Computed values

## Ta6MoW4Ni in Imm2, No. 44
MACE-MPA-0 (machine-learned potential) results
volume per atom: 16.7 Å³/atom

## CoNi3Al2 in P4mm, No. 99
DFT-PBEsol results
volume per atom: 11.2 Å³/atom

## BeAg2GeTe3S in P1, No. 1
DFT-PBEsol results
volume per atom: 25.4 Å³/atom

## C2Si3 in Imma, No. 74, at 3 GPa
MEAM (force field) results
remark: doubtful: it relaxed to a cell whose proportions differ from the given one's by over 8%
volume per atom: 12.4 Å³/atom